{"formula": "the gas-phase dissociative ionization e⁻ + In(NH2)(NHtBu)2 → In(NHtBu)2 + NH2⁺ + 2 e⁻", "xc": "r2SCAN-D4//ωB97X-D3(BJ)", "remark": "not checked against measurements", "thermochemical onset at 0 K [eV]": 13.79}
{"formula": "amorphous In-Ga oxide (In:Ga = 1:2)", "case": "O atom (of a hydroxyl; neighbours Ga at 1.87 Å (which has 4 O), Ga at 2.20 Å (5 O), Ga at 2.31 Å (5 O); H at 1.008 Å; 1.01 Å from the defect) at interstitial H (charge +1; as a hydroxyl; nearest metals Ga at 2.2 Å, Ga at 2.4 Å, Ga at 2.7 Å, Ga at 2.7 Å and Ga at 2.8 Å), 1 eV broadening, energy scale calibrated to ZnO's measured peak", "xc": "LAK with a full core hole on r2SCAN geometries", "remark": "such values missed their lab check; a learned potential made the glass; includes a lasting rearrangement of the glass", "O K-edge onset energy (σ = 0.25 Mb) [eV]": 534.09, "O K-edge XAS intensity-weighted average energy (IWAE, 528–548 eV) [eV]": 539.65, "O K-edge XANES peak energy (peak 1 of 2) [eV]": 536.1, "energy of the 2nd of 2 peaks in the O K-edge XANES [eV]": 539.0}
{"formula": "a Ga vacancy near the interface of SiO2 on the polar faces of GaN", "case": "5.9 Å into the GaN from interface 1, the Ga face, (0001), of GaN against SiO2, at a site bonded to 4 N", "xc": "HSE06", "remark": "one site in one model; a metastable level; the defect moves or rebonds away from this site; not converged with the cell's size; an unsure charge correction; this method missed its lab check", "ε(+3/0) − E_VBM, GaN [eV]": 0.86}
{"formula": "reaction Ru(CH3NC(CH3)NCH2)(Me-amd)* → Ru(Me-amd)* + CH3NC(CH3)NCH2* on Al/Ru-terminated RuAl(110)", "case": "Me-amd: N,N'-dimethylacetamidinate", "xc": "rev-vdW-DF2", "remark": "this method puts whole depositions too far uphill", "reaction energy E_rxn, non-interacting separate adsorbates [eV]": 0.42}
{"formula": "antipolar orthorhombic (Pbca) HfO2 doped with 6.25 cat.% Mg, charge-compensated by oxygen vacancies on 3.12% of the O sites", "case": "epitaxially strained to the (001) plane of the polar phase at -2% biaxial strain, in its own lowest-energy orientation, single Hf30Mg2O62 SQS", "xc": "r2SCAN+rVV10", "volume per cation [Å³]": 32.69, "mean in-plane stress (tensile positive) [GPa]": -0.9}
{"formula": "single Bi atom adsorbed at an A-type, square-microfaceted step of Hf(0001)", "xc": "transition-state theory on r2SCAN+rVV10 with PBEsol's prefactor", "remark": "this method missed its lab check on barriers; the slab's magnetism may be an artefact; only a scale, as the barrier is under 3 kT", "terrace hopping rate per path at 100 °C [s⁻¹]": 6.2e+10, "terrace hopping rate per path at 250 °C [s⁻¹]": 1.3e+11, "terrace hopping rate per path at 400 °C [s⁻¹]": 2.1e+11}
{"formula": "the reaction Al(CH3)2Cl* → Al(CH3)2* + Cl* on Al/Sc-terminated Al3Sc(111) precovered with 10.3 Sc per nm²", "case": "1.16 nm² cell", "xc": "harmonic transition-state theory on r2SCAN+rVV10//rev-vdW-DF2", "remark": "the same calculation in rev-vdW-DF2 missed its lab check on clean surfaces' barriers; the surface itself rearranges; may include the slab's own magnetism; the program warned about an electronic state; an adsorbed state may be short-lived; it may split as it lands; no saddle was found on the path; may be too fast, as any rise to the separated fragments isn't counted", "base-10 logarithm of the forward reaction rate constant in s⁻¹ at 200 °C": 11.5, "base-10 logarithm of the forward reaction rate constant in s⁻¹ at 300 °C": 12.0, "base-10 logarithm of the forward reaction rate constant in s⁻¹ at 400 °C": 12.4}
{"formula": "rearranged form of fluorinated monoclinic HfO2(-111), with F, then modified (O replaced by 2 F: 4.6 per nm²)", "case": "recoil ejection of HfF4 from the surface, outward normal recoil on the HfF4 moiety as a whole, bridging ligands shared with neighbours included, surface coordination 2 Hf-F/2 F-Hf, Hf 1.26 Å down from the highest atom, 1.31 nm² surface cell, 0 K, 4.253 eV, one trajectory", "xc": "r2SCAN molecular dynamics", "remark": "may be off, as the trajectory didn't conserve energy well", "normal kinetic energy of HfF4 at 467.03 fs [eV]": 0.28, "normal kinetic energy of HfF4 at 578.03 fs [eV]": 0.25, "normal kinetic energy of HfF4 at 695.02 fs [eV]": 0.22}
{"formula": "one H trapped in an O vacancy in amorphous SnO2", "case": "mean over 4 sites with 2 Sn around the site, Fermi level at the conduction band minimum, against ½O2 and ½H2", "xc": "HSE06", "remark": "a learned potential made the glass; not checked against measurements", "charged-state formation energy (q = +1) [eV]": 2.04}
{"formula": "AlAs (F-43m) with Mg on 3.12% of the Al sites (6.8×10²⁰ cm⁻³)", "case": "periodic array of neutral dopants, at the undoped r2SCAN lattice, no spin-orbit coupling", "xc": "HSE06 on r2SCAN geometries", "remark": "not checked against measurements", "hole–dopant coupling strength (RMS matrix element × cell volume, Δk = 0.55 Å⁻¹, 0.17 eV from the VBM) [eV Å³]": 61}
{"formula": "the reaction CH3C(CH2)N* → CH3CN* + CH2* on Si-terminated CoSi2(111) precovered with 5.4 N per nm²", "case": "1.12 nm² cell", "xc": "RPBE//rev-vdW-DF2", "remark": "the layer has a lower arrangement that the search missed; the barrier may be too high, as the path starts above the reactants' lowest state; the surface itself rearranges; may include a further rebuilding of the surface; the layer is metastable", "coverage-induced shift of the transition-state energy from its clean-surface value, both relative to the gas phase [eV]": 0.01}
{"formula": "amorphous InGaZnO_x (In/Ga/Zn molar ratio 1/2/1)", "case": "O atom (bonded to 2 Ga and 1 Zn; 2.55 Å from the defect) at an O vacancy holding two H (charge 0; as two H on metals; the missing O was bonded to 2 Ga and 1 Zn; nearest metals Zn at 1.7 Å, Ga at 1.9 Å, Ga at 2.1 Å, Ga at 3.1 Å and Zn at 3.3 Å)", "xc": "LAK on r2SCAN geometries", "remark": "such values missed their lab check; a learned potential made the glass", "C_Q(¹⁷O) [MHz]": 5.70}
{"formula": "SiH3Cl adsorbed on Ni-terminated δ-Ni2Si(100) (axes b < a < c) precovered with 13.4 Si per nm²", "case": "1.05 nm² surface supercell", "xc": "RPBE//rev-vdW-DF2", "remark": "the same calculation in rev-vdW-DF2 missed its lab check on clean surfaces; it may split as it lands; it binds differently on the clean surface", "ΔE_ads relative to the clean surface (positive = weaker adsorption) [eV]": 1.25}
{"formula": "sinoite (Si2N2O)", "case": "substitutional Cr impurity at the Si site (CrSi), charge -2, spin 2, about C1 symmetry, nucleus: Cr with 1 O at 1.90 Å and 3 N at 1.97 to 2.10 Å, part of the defect and with the most spin", "xc": "PBEsol on HSE06 geometries", "remark": "not checked against measurements; the sign means little, as η is near 1", "eQV_zz/h at the ⁵³Cr nucleus [MHz]": 14.8}
{"formula": "normal-density amorphous SiO2 generated by bond switching", "case": "reaction Si-O + HBr → Si-Br + H-O of one molecule with one Si-O bond, attack at the Si of one SiO4 unit, 1.6 Å bond taken as typical, leaving O shared by 2 Si with a bridging angle of 155°", "xc": "r2SCAN+rVV10", "remark": "this method missed its lab check on reaction energies; the glass is a bond-switching model; the attacked bond doesn't fully break", "reaction energy ΔE referenced to the isolated molecule and the bare glass, negative if favorable [eV]": 1.40}
{"formula": "hexagonal La2O3", "case": "substitutional Ir impurity at the La site (IrLa)", "xc": "r2SCAN", "remark": "the spin is unsure", "Ir site-projected magnetic moment inside the PAW augmentation sphere, defect charge 0 [μ_B]": 1.33, "Ir site-projected magnetic moment inside the PAW augmentation sphere, defect charge -1 [μ_B]": 0.74}